Sr2ZrVO6 [P4/mmm] was studied in optB86b-vdW+U, where its total magnetic moment per atom equals 0.10 Bohr magnetons per atom. MnIrSi [Pnma] was studied in GGA-PBEsol, where its total magnetic moment per atom equals 1.12 Bohr magnetons per atom. Sr14Fe3As12 [R3] was studied in GGA-PBE, where its total magnetic moment per atom equals 0.41 Bohr magnetons per atom. MnZnO2 [P3m1] was studied in GGA-PBEsol (remark: not the ground state), where its total magnetic moment per atom equals 1.24 Bohr magnetons per atom.